Simulation summary

crystal, space group, theory, formation enthalpy [eV/atom]
NbW8Cd, C2/m, r2SCAN, 0.03
Ge2 Rb2 Se5, P-43m, r2SCAN+rVV10, -0.77
Au8 Ba1 Ca1 Ge8 Sc6, P3, r2SCAN, -0.73
PdPt2RhSe4I2F2, P1, rev-vdW-DF2, -0.55